DFT results

- CSe2 (space group Pbcn), at 3 GPa: vdW-DF2 (remark: doubtful: it includes the strain energy of another functional's geometry) enthalpy relative to the P42/mnm phase -19.22 meV per atom
- HfSn2TiS8 (space group C2/m), +1.2% biaxial strain in the (001) plane: HSE06 maximum first-shell bond length around titanium 2.495 Å, strain perpendicular to the (001) plane -0.506 %
- WMo₂Se₄Te₂ (space group P3m1, No. 156): r2SCAN+rVV10 computed band gap 0.65 eV
- VMo₂S₄ (space group C2/m, No. 12), +1.2% uniaxial strain along [001]: r²SCAN total magnetic moment per atom 0.37 μ_B/atom
- Pb₂GeZnTe₄ (space group Cmmm, No. 65): r²SCAN calculated density 7.147 g cm⁻³, nearest-neighbor distance averaged over all atoms 2.959 Å, unit cell dimension a 8.960 Å, cell length b 12.33 Å, cell parameter along the c axis 4.470 Å, avg. NN distance at the Zn site (6 neighbors) 3.093 Å
- ZrFe₅B₂ (space group Immm, No. 71), no spin: r²SCAN unit cell dimension a 3.279 Å, cell length b 6.239 Å, cell parameter along the c axis 8.102 Å, calculated density 7.856 g cm⁻³, nearest-neighbor distance averaged over all atoms 2.139 Å
- Mn₃Sn₂Se₂ (space group R-3m, No. 166): GAM total magnetic moment per atom 1.11 μ_B/atom
- HfZrTi₂S₄Se₄ (space group C2/m, No. 12), at 3 GPa: r2SCAN+D3(BJ) unit cell dimension a 11.41 Å, cell length b 7.090 Å, cell parameter along the c axis 8.344 Å, calculated density 5.410 g cm⁻³, nearest-neighbor distance averaged over all atoms 2.486 Å, shortest Se–neighbor distance in the first coordination shell 2.543 Å
- W₃N (space group P6₃22, No. 182): r²SCAN volume per atom 13.3 Å³/atom
- Sr₆AlGaO₂ (space group P4/mmm, No. 123), P4/mmm order with 67% unlike pairs: HSE06 (remark: doubtful: it includes the strain energy of another functional's geometry) energy relative to the Fm-3m ordering -0.078 meV per atom
- CaCo2As2 (space group I4/mmm), on the lattice of YCo2As2: r²SCAN total magnetic moment per atom 0.32 μ_B/atom
- ZrVPt₂Se₈ (space group P2/m, No. 10): HSE06 total magnetic moment per atom 0.10 μ_B/atom
- Cu₃NbSeTe₃ (space group R3m, No. 160): r²SCAN θD from elastic constants 221.4 K
- PS3F (space group Pc), +2.4% biaxial strain in the (100) plane: LDA electron effective mass m* 1.70 m_e
- Mo₂Co₃Al (space group Cmmm, No. 65): r²SCAN unit cell dimension a 4.198 Å, cell length b 13.01 Å, cell parameter along the c axis 2.701 Å, calculated density 8.905 g cm⁻³, nearest-neighbor distance averaged over all atoms 2.426 Å, smallest separation between any molybdenum atom and another atom 2.536 Å
- SrPdNiGa5 (space group Imm2), +2.25% shear strain between [100] and [001]: PET-OMat-S (machine-learned potential) E(ε) − E(0) 0.860 meV per atom, shear component of the stress tensor 0.664 GPa